Computed values

r2SCAN on r2SCAN+rVV10 geometries run on Ir(111)-(2×2) with 0.25 ML of O in fcc sites, surface Ir atom (bonded to 9 Ir, and to O of the adsorbate; 1.2 Å below the adsorbate-free surface's top heavy atom) beside intact adsorbed MoOCl4, surface coverage 0.98 nm⁻² (remark: at best metastable, as a reacted form is lower) finished: Bader charge on Ir in the ground state = 0.16 e, Bader charge on Ir in the core-hole state, including the charge of the hole = -0.01 e